compound; symmetry; case; method; energy released on reaction with solid S (RPA) [eV per S atom]
cubic NiTe₂ (nickel ditelluride); Fd3̄m, No. 227; reaction: uptake_S; the RPA on a reaction (on r2SCAN's orbitals); 0.27